Calculated properties

N_O in amorphous In-Ga-Zn-O (In:Ga:Zn = 5:1:3), original O-site coordination: Ga, Zn and In at 1.79, 1.88 and 2.10 Å, respectively
functional: DFT-HSE06
remark: a learned potential made the glass; not checked against measurements, and a related check on crystals missed; the RPA puts such levels lower in energy; one site in one model
transition level below conduction band (+1/-1): -0.07 eV